Computed values

Cu4 Ni1 Zn1 [C2, #5], pair: Cu Zn by PET-OMATPES, in a cluster expansion on structures that the potential relaxed and DFT didn't (remark: not scaled to DFT) -> ordering energy by a learned potential's cluster expansion, scaled to DFT 17 meV per atom